{"compound": "orthorhombic Ta₂NbP", "space_group": "Cmcm", "method": "r²SCAN", "calculated band gap with spin-orbit coupling [eV]": 0.00}